DFT results

When Al2SSe2 (space group I41md) (-3.6% uniaxial strain along [110], other dimensions held) is calculated with HSE06, the mean electron mass is 0.40 electron masses.
When magnesium metagermanate (space group P4mm, tetragonal) is calculated with r²SCAN, the mean electron mass is 0.27 electron masses.